DFT results

[ωB97M-V/SMD//B3LYP-D4 with no outer waters] [Hf(HPO4)2(OH)(H2O)2]⁻(aq), pentagonal bipyramidal, singlet, ligand bound by 4 phosphoryl O, protonated at phosphoryl O ×2; ligand, in any protonation state: phosphate: IAO charge on Hf = 1.68 e, mean intrinsic atomic orbital (IAO) charge per HPO4 ligand = -1.32 e, mean net charge per inner-sphere water molecule in the intrinsic atomic orbital basis = 0.20 e, IAO partial charge of the OH ligand = -0.44 e, intrinsic atomic orbital (IAO) charge of the most positive hydrogen = 0.443 e